crystal  space group  theory  result
La3GaSi2  Pnma  DFT (r2SCAN)  electrons per atom (filled shells, La 5d) 2.2; band centre from the Fermi level (filled shells, La 5d) -1.73 eV; electrons per atom (filled shells, La 4f) 0.1; band centre from the Fermi level (filled shells, La 4f) -1.41 eV; electrons per atom (filled shells, Ga 4s) 1.0; band centre from the Fermi level (filled shells, Ga 4s) -6.90 eV
Ba2ScO3Br  P4/nmm, #129  DFT (r2SCAN)  electrons per atom (filled shells, Br 4p) 5.7; band centre from the valence band top (filled shells, Br 4p) -1.91 eV
BaFeP  P4/nmm, #129  r2SCAN+rVV10  electrons per atom (filled shells, Ba 5p) 6.0; band centre from the Fermi level (filled shells, Ba 5p) -14.22 eV; electrons per atom (filled shells, Fe 3d) 6.8; band centre from the Fermi level (filled shells, Fe 3d) -2.81 eV; electrons per atom (filled shells, P 3p) 4.3; band centre from the Fermi level (filled shells, P 3p) -3.92 eV
Ca2Au5Zn5  Pmmm, #47  DFT (r2SCAN)  electrons per atom (filled shells, Au 5d) 9.8; band centre from the Fermi level (filled shells, Au 5d) -4.96 eV; electrons per atom (filled shells, Zn 3d) 10; band centre from the Fermi level (filled shells, Zn 3d) -7.68 eV
ScNiRuIn  F-43m, #216  DFT (r2SCAN)  electrons per atom (filled shells, In 5s) 1.1; band centre from the Fermi level (filled shells, In 5s) -6.66 eV; electrons per atom (filled shells, In 5p) 2.4; band centre from the Fermi level (filled shells, In 5p) -3.27 eV
La2CoRuO8  P-1  r2SCAN+U  electrons per atom (filled shells, Ru 4d) 5.3; band centre from the valence band top (filled shells, Ru 4d) -5.22 eV; electrons per atom (filled shells, O 2p) 4.7; band centre from the valence band top (filled shells, O 2p) -2.64 eV
Ba4Sn3O10  Cmce, #64  DFT (r2SCAN)  electrons per atom (filled shells, O 2p) 5.2; band centre from the valence band top (filled shells, O 2p) -1.46 eV
GaAl3N4  Cm  DFT (r2SCAN)  electrons per atom (filled shells, Ga 4s) 0.7; band centre from the valence band top (filled shells, Ga 4s) -6.96 eV; electrons per atom (filled shells, Ga 4p) 0.9; band centre from the valence band top (filled shells, Ga 4p) -2.91 eV; electrons per atom (filled shells, Al 3p) 0.8; band centre from the valence band top (filled shells, Al 3p) -3.06 eV
BaCaCu2  Amm2, #38  DFT (r2SCAN)  electrons per atom (filled shells, Ba 5p) 6.0; band centre from the Fermi level (filled shells, Ba 5p) -14.14 eV; electrons per atom (filled shells, Cu 3d) 9.9; band centre from the Fermi level (filled shells, Cu 3d) -2.99 eV
AcAg4Cd2  I4/mmm, #139  DFT (r2SCAN)  electrons per atom (filled shells, Cd 4d) 10; band centre from the Fermi level (filled shells, Cd 4d) -9.23 eV
ScFe2Si2  Pbcm, #57  DFT (r2SCAN)  electrons per atom (filled shells, Sc 3d) 2.0; band centre from the valence band top (filled shells, Sc 3d) -2.51 eV; electrons per atom (filled shells, Fe 3d) 7.0; band centre from the valence band top (filled shells, Fe 3d) -2.21 eV; electrons per atom (filled shells, Si 3p) 3.0; band centre from the valence band top (filled shells, Si 3p) -3.94 eV
C5H8CuO5  P21/c, #14  r2SCAN+rVV10  electrons per atom (filled shells, Cu 3d) 9.2; band centre from the valence band top (filled shells, Cu 3d) -1.83 eV; electrons per atom (filled shells, H 1s) 0.6; band centre from the valence band top (filled shells, H 1s) -5.13 eV; electrons per atom (filled shells, C 2p) 2.5; band centre from the valence band top (filled shells, C 2p) -5.03 eV
K4NpPu3O8  R-3m, #166  r2SCAN+U  electrons per atom (filled shells, K 3p) 5.9; band centre from the valence band top (filled shells, K 3p) -15.35 eV; electrons per atom (filled shells, Np 6d) 1.3; band centre from the valence band top (filled shells, Np 6d) -4.66 eV; electrons per atom (filled shells, Np 5f) 4.2; band centre from the valence band top (filled shells, Np 5f) -0.58 eV
Ba6Ge2I3Cl  C2/m  r2SCAN+rVV10  electrons per atom (filled shells, I 5p) 5.7; band centre from the Fermi level (filled shells, I 5p) -4.77 eV; electrons per atom (filled shells, Cl 3p) 5.8; band centre from the Fermi level (filled shells, Cl 3p) -6.18 eV
Sc3(SeO3)4F  P63, #173  DFT (r2SCAN)  electrons per atom (filled shells, F 2p) 5.6; band centre from the valence band top (filled shells, F 2p) -3.58 eV
Sc6IrGa3  P21/m  DFT (r2SCAN)  electrons per atom (filled shells, Sc 3d) 1.9; band centre from the Fermi level (filled shells, Sc 3d) -1.82 eV; electrons per atom (filled shells, Ir 5d) 8.0; band centre from the Fermi level (filled shells, Ir 5d) -3.16 eV; electrons per atom (filled shells, Ga 4s) 1.2; band centre from the Fermi level (filled shells, Ga 4s) -6.61 eV